DFT results

Task: estimate the MACE-MPA-0+D3(BJ) (machine-learned potential) result for Cd2MgSSe2(100) [Cmc21, No. 36] (18.9 Å film).
Answer: surface energy per unit area 0.4 J/m^2